Simulation summary

HSE06 gives Ru on Ga's site in GaAl3P4 [P-43m] (an ordered alloy) a shortest Ru–P bond length, q = +1 of 2.27 Å, a displacement of Ru from the lattice site in charge state +1 of 0.01 Å, a shortest Ru–P bond length, q = 0 of 2.29 Å, a displacement of Ru from the lattice site in charge state 0 of 0.09 Å, a shortest Ru–P bond length, q = -1 of 2.33 Å and a displacement of Ru from the lattice site in charge state -1 of 0.00 Å.